* RbKPb2As2 (P3m1): HSEsol calculated largest gap near EF 0.619 eV, calculated energy of the lowest unoccupied state relative to the highest occupied state 0.619 eV
* MoRu (C2, #5), (100) facet, 14.0 Å film: vdW-DF-cx calculated energy band gap 0.0 eV [experiment: bulk Mo0.5Ru0.5 (alloy): band gap 0 eV (a metal, no gap)]
* CdSn3Se4 (R-3m), neutral Sn-on-Se antisite (next to 6 Sn), 32-atom cell, from the pure elements: HSE06 (remark: doubtful: it includes the strain energy of another functional's geometry) E_form 2.2 eV
* tetragonal BaTiO3 (P4mm), Sr substituting for Ba, 1 in 8: PBEsol calculated largest gap near EF 1.852 eV, calculated energy of the lowest unoccupied state relative to the highest occupied state 1.852 eV [experiment: BaTiO3 (P4mm): band gap 3.3 eV (n-type)]
* Hf5Ge3 (P63/mcm, #193), ruthenium atom occupying a hafnium lattice site (15-fold site), 1 in 20: r2SCAN electronic density of states near the Fermi level (within about 0.4 eV) 0.505 states/eV per atom
* VMoF6 (R-3), (10-10) surface, 4.5 Å film: PBEsol largest local magnetic moment (spin contribution) 1.952 μB
* Ti2Bi (I4/mmm, #139), tin atom occupying a bismuth lattice site, 1 in 10: LDA (remark: doubtful: it includes the strain energy of another functional's geometry) energy of substitution -0.4 eV
* LiTaCoGa (F-43m, #216), (110) facet, 4.1 Å film: r2SCAN+rVV10 WF 3.3 eV
* Tl2Se5 (C2/m), (010) surface, 12.3 Å film: PBEsol E_surf 0.2 J m-2
* RuNi2Al3 (P4/mmm, #123), (101) facet, 11.2 Å film: LDA electronic density of states near the Fermi level (within about 0.2 eV) 0.567 states/eV per atom
* Sr2CoCuP2 (P-6m2): MACE-MPA-0 (machine-learned potential) volume 21 Å^3/atom
* V2Co5Ni (I4/mmm): PBEsol Poisson's ratio (Hill) 0.254, polycrystalline P-wave velocity 7.208 km s⁻¹, transverse wave speed cT in a polycrystalline solid 4.140 km s⁻¹, elastic Debye temperature θD 625.6 K
* delafossite silver indium oxide (R-3m, #166), tungsten atom occupying a silver lattice site, 1 in 7: r2SCANh (remark: doubtful: the moment doesn't fit the electron count, so bands are partly filled on this k-mesh) calculated largest gap near EF 0.330 eV, calculated energy of the lowest unoccupied state relative to the highest occupied state 0.000 eV, net μ_spin per cell 1.25 μB, largest local magnetic moment (spin contribution) 0.580 μB [experiment: undoped AgInO2 (α, delafossite, R-3m): band gap 1.92 eV]
* zircon gadolinium orthovanadate, (100) facet, 7.2 Å film: r2SCAN largest local magnetic moment (spin contribution) 6.919 μB
* Hf3Ir3GaGe2 (P-62m), (10-10) surface, 11.3 Å film: r2SCAN electronic density of states near the Fermi level (within about 0.2 eV) 0.558 states/eV per atom
* HfNbO4 (P-421m), N substituting for O (next to 2 Hf and 1 Nb), 1 in 16: r2SCAN electronic density of states near the Fermi level (within about 0.4 eV) 0.488 states/eV per atom
* AuIn2 (P31m), Pt substituting for Au (site 1 of 2), 1 in 9: PBEsol lattice parameter a 7.604 angstrom, lattice parameter c 3.897 angstrom, average nearest-neighbor distance at the 9-coordinate dopant site 2.837 angstrom, per-atom volume change ΔV/V0 -1.099 %
* BaPdAg2Ga4 (R-3m, #166), (10-10) facet, 3.8 Å film: r2SCAN+D3(BJ)-ATM (remark: doubtful) electronic density of states near the Fermi level (within about 0.2 eV) 0.472 states/eV per atom
* YZr2N3 (P-3m1, #164), scandium atom occupying a zirconium lattice site, 1 in 8: HSE06 electronic density of states near the Fermi level (within about 0.4 eV) 0.218 states/eV per atom
* Y6ZnSe5 (C2/m, #12): HSE06 electronic density of states near the Fermi level (within about 0.4 eV) 0.294 states/eV per atom
* Ga3Al2As3Sb2 (Cm, #8), (010) facet, 8.3 Å film: r2SCAN+rVV10 IP 5.1 eV
* Ga2Al3As4Sb (Imm2, #44), (010) facet, 8.2 Å film: HSE06 calculated energy band gap 1.4 eV
* CoPtNi2 (I-4m2, #119): MACE-MPA-0 (machine-learned potential) volume 12 Å^3/atom
* PtPd3Te8 (P-3m1, #164): TM (remark: doubtful: it includes the strain energy of another functional's geometry) ΔHf -0.3 eV atom⁻¹
* Na4OI2 (I4/mmm): MS-PBEl (remark: doubtful: it includes the strain energy of another functional's geometry) ΔHf -1.3 eV atom⁻¹
* Mg4Au2In (R-3m, #166): MACE-MPA-0 (machine-learned potential) lowest optical-branch frequency at the BZ center (negative for an imaginary mode) 47.85 cm-1
* Ba2MgAu6Al, slab cut parallel to the (11-20) plane, about 10 Å thick (on the ordered crystal's own axes), with Pt for the outermost Au: PBEsol average nearest-neighbour interatomic distance 2.630 angstrom, vertical distance between the top and bottom atoms 8.361 angstrom, separation between a replacement atom and the closest atom in the rest of the thin film 2.514 angstrom
* Mg2Zn4S3Se3 (Cm, #8), neutral sulfur vacancy defect (site 1 of 3), 24-atom cell, from the pure elements: r2SCAN (remark: doubtful: it includes the strain energy of another functional's geometry) E_form 4.2 eV
* In2AlGaSe3Te (Pm): r2SCAN+D3(BJ) (remark: doubtful) electron effective mass 0.18 m0
* LaNi4In6 (I-42m, #121), (100) facet, 10.0 Å film: r2SCAN E_surf 1.4 J m-2
* MgCd3Pt6Si2 (R3m, #160): PBEsol volume 16 Å^3/atom
* KAsF6 (potassium hexafluoroarsenate(V)) (R-3m, #166), (11-20) facet, 15.0 Å film: HSE06 E_surf 0.1 J m-2